Calculated properties

titanium chromium nitride TiCrN₂ [P3m1, no. 156] by r²SCAN => electronic density of states near the Fermi level (within about 0.2 eV) 0.554 states/eV per atom, mean magnitude of the group velocity on the Fermi surface 3.568 10⁵ m/s, electron spin polarization in an energy window around EF 3.99 %, maximum local spin moment 2.686 μB
KYCuO3 [Imm2], on the lattice of KScCuO3 by r²SCAN => electronic density of states near the Fermi level (within about 0.2 eV) 0.134 states/eV per atom
ScTaS2 [P-3m1], +4.5% biaxial strain in the (11-20) plane, other dimensions held by optB86b-vdW (remark: doubtful) => electronic density of states near the Fermi level (within about 0.2 eV) 0.309 states/eV per atom, mean magnitude of the group velocity on the Fermi surface 2.847 10⁵ m/s
sodium silver zinc oxide NaAgZnO₂ [I4mm, no. 107], at 7.5 GPa by PBE => electronic density of states near the Fermi level (within about 0.2 eV) 0.108 states/eV per atom